DFT results

At the r2SCAN level, the In3S4(311) surface (space group Fd-3m, no. 227) shows an electron work function of 4.4 eV.
According to r²SCAN+U, the FeCuO3(0001) surface (space group R-3, no. 148) has an electron work function of 6.0 eV.